With r2SCAN meta-GGA, we obtain for substitutional iridium on the aluminum site (IrAl) in B3 aluminum arsenide a nearest-neighbour distance d_NN of Ir (neighbour: As), charge +2 of 2.40 angstrom, a magnitude of the Ir displacement from its lattice site for defect charge +2 of 0.06 angstrom, a nearest-neighbour distance d_NN of Ir (neighbour: As), charge +1 of 2.40 angstrom and a magnitude of the Ir displacement from its lattice site for defect charge +1 of 0.05 angstrom. Calculations on substitutional iridium on the aluminum site (IrAl) in CuAu-ordered Ga0.5Al0.5As (P-4m2) (atomically ordered alloy) with r2SCAN meta-GGA (remark: this charge state isn't settled) yield a nearest-neighbour distance d_NN of Ir (neighbour: As), charge 0 of 2.39 angstrom, a magnitude of the Ir displacement from its lattice site for defect charge 0 of 0.21 angstrom, a nearest-neighbour distance d_NN of Ir (neighbour: As), charge -1 of 2.42 angstrom and a magnitude of the Ir displacement from its lattice site for defect charge -1 of 0.01 angstrom.